DFT (PBEsol) run on wolframite InTaO₄(001) surface (#13), 5.2 Å thin film finished: surface energy = 1.31 J/m²